Simulation summary

crystal; symmetry; functional; remark; electron band mass [m_0]
CdPb4S3Se2; #107; TASK; -; 0.23
WSi3O8; #71; HSE12; -; 1.80
ordered SnS1.75Te0.25; #160; DFT-PBEsol; doubtful: the gap is so narrow that the bands may be inverted; 0.39
BeAg2GeSe4; I-42m; DFT-HSE06; -; 0.14